DFT results

crystal	symmetry	case	method	remark	result
diamond cubic Si	-	Pt_Si–C_i complex, charge -1, spin 1/2, about Cs symmetry, nucleus: Si with 1 C at 1.87 Å, 3 Si at 2.30 to 2.51 Å and 1 Pt at 2.40 Å, 1.87 Å from the atom with the most spin, mean of 2 alike	r²SCAN on HSE06 geometries	-	N↑ − N↓ in the atom's Voronoi cell 0.004 electrons
alpha-quartz SiO2	P3_221	Al_Si–Ge_Si complex, charge 0, spin 1/2, about C1 symmetry, nucleus: Si with 4 O at 1.59 to 1.62 Å, 3.5 Å from the atom with the most spin	HSE06	HSE06, which gave the structure, may spread the hole too far	N↑ − N↓ in the atom's Voronoi cell -0.001 electrons; PAW-sphere p spin population of the atom -0.001 electrons
β-Si3N4	-	Mg_Si–O_N complex, charge +1, spin 1, on the N site with 3 Si at a mean 1.74 Å, about C1 symmetry, nucleus: Si with 4 N at 1.71 to 1.74 Å, 1.74 Å from the atom with the most spin	DD-PBE0 on HSE06 geometries	-	N↑ − N↓ in the atom's Voronoi cell 0.001 electrons
4H-SiC	-	As_Si–O_C complex, 4H polytype, charge +2, spin 1/2, on the hexagonal site of C and the quasi-cubic site of Si, about Cs symmetry, nucleus: C with 3 Si at 1.89 to 1.91 Å and 1 As at 1.90 Å, 1.9 Å from the atom with the most spin, mean of 2 alike	r²SCAN on HSE06 geometries	-	N↑ − N↓ in the atom's Voronoi cell 0.070 electrons
monoclinic HfO2	P2_1/c	Au_i, charge +2, spin 1/2, about Ci symmetry, nucleus: Hf with 7 O at 2.04 to 2.22 Å, 2.99 Å from the atom with the most spin, mean of 2 alike	DD-PBE0 on HSE06 geometries	this charge is never the stable one	N↑ − N↓ in the atom's Voronoi cell -0.005 electrons